We ran r²SCAN on La₂Rh₆B (Fm3̄m, no. 225) and found that its absorption of a small sphere in water (400 to 700 nm) is 18 μm²/μm³ and its absorption of a small sphere in water (700 to 1350 nm) is 5.8 μm²/μm³.